Calculated properties

Calculations on MoTe2 on MoTeSe with r²SCAN+rVV10 yield a binding energy of 17.4 meV/Å², a spacing of 3.68 Å and an interface dipole of -0.108 eV.
With r²SCAN+rVV10, we obtain for GaGeTe on ZrNCl a binding energy of 12.1 meV/Å², a spacing of 3.63 Å and an interface dipole of 0.0599 eV.
Calculations on the 2D heterostructure LaOI/MgAl2S4 with r²SCAN+rVV10 yield a binding energy of 10.7 meV/Å², a spacing of 3.72 Å and an interface dipole of 0.00811 eV.
Calculations on the 2D heterostructure MoTe2/ZrS2 with r²SCAN+rVV10 (remark: unreliable, as it has next to no gap) yield a binding energy of 15.8 meV/Å², a spacing of 3.57 Å and an interface dipole of -0.243 eV.
Calculations on the 2D heterostructure BN/ZrNI with r²SCAN+rVV10 yield a binding energy of 15.8 meV/Å², a spacing of 3.62 Å and an interface dipole of -0.108 eV.
With r²SCAN+rVV10, we obtain for the 2D heterostructure MoSe2/SiH a binding energy of 9.86 meV/Å², a spacing of 2.75 Å and an interface dipole of 0.0351 eV.
With r²SCAN+rVV10, we obtain for the 2D heterostructure CaI2/GaSe a binding energy of 9.34 meV/Å², a spacing of 3.78 Å and an interface dipole of -0.0467 eV.
With r²SCAN+rVV10, we obtain for the 2D heterostructure CH/BiITe a binding energy of 11.9 meV/Å², a spacing of 2.95 Å and an interface dipole of -0.0773 eV.
Calculations on the 2D heterostructure W0.5Mo0.5Te2/HfNBr with r²SCAN+rVV10 yield a binding energy of 15.2 meV/Å², a spacing of 3.68 Å and an interface dipole of 0.108 eV.
With r²SCAN+rVV10, we obtain for GeI2 on In2Se3-tet a binding energy of 10.9 meV/Å², a spacing of 3.64 Å and an interface dipole of -0.0521 eV.
With r²SCAN+rVV10, we obtain for the 2D heterostructure ZrSeS/Bi2Te2S a binding energy of 13.8 meV/Å², a spacing of 3.46 Å and an interface dipole of 0.129 eV.
Calculations on the 2D heterostructure HfSe3/PbBi2Te4 with r²SCAN+rVV10 yield a binding energy of 15.1 meV/Å², a spacing of 3.60 Å and an interface dipole of -0.0373 eV.